According to DFT-r2SCAN, cleavage fracture on (110) planes in copper dialuminide [I4/mcm] (C16-structured) (remark: this method missed its lab check; leaves out plastic flow and lattice trapping) has a minimum Griffith mode-I fracture toughness over crack-front directions of 0.60 MPa m^0.5 and a Griffith K_Ic for the toughest crack-front direction of 0.65 MPa m^0.5. At the DFT-r2SCAN level, cleavage fracture on (100) planes in titanium trialuminide [I4/mmm] (D0_22 structure) (remark: this method missed its lab check; r2SCAN probably overstates the clean faces' magnetism; leaves out plastic flow and lattice trapping) shows a minimum Griffith mode-I fracture toughness over crack-front directions of 0.93 MPa m^0.5 and a Griffith K_Ic for the toughest crack-front direction of 0.94 MPa m^0.5. At the DFT-r2SCAN level, cleavage fracture on (011) planes in Cu$_3$Sn intermetallic [Pmmn] (D0a structure, axes b < c < a) (remark: this method missed its lab check; leaves out plastic flow and lattice trapping) shows a minimum Griffith mode-I fracture toughness over crack-front directions of 0.57 MPa m^0.5 and a Griffith K_Ic for the toughest crack-front direction of 0.59 MPa m^0.5.